First-principles data

## TiN(111), with a full layer of F in the places of the next N, surface Ti atom (bonded to 3 N and 3 F; 1.3 Å below the surface's top heavy atom; one of 12 alike)
PBEsol ΔSCF on r²SCAN+rVV10 geometries results
remark: its lab check passed, but had no case like this; an idealized termination
ΔEB(Ti 2p3/2) relative to the substrate line: -0.16 eV

## clean C54-TiSi2(001), surface Ti atom (bonded to 8 Si, and to C of the adsorbate; level with the adsorbate-free surface's top heavy atom) beside intact adsorbed pyridine, 0.64 nm⁻² coverage
r²SCAN ΔSCF on r²SCAN+rVV10 geometries results
remark: its lab check passed, but had no case like this; the thin slab distorts; the surface is metastable, as it has a lower form
ΔEB(Ti 2p3/2) relative to the substrate line: 0.51 eV
Ti 2p3/2 initial-state shift vs. the substrate line: 0.87 eV
final-state relaxation term in BE(Ti 2p3/2) − BE(substrate Ti 2p3/2): -0.36 eV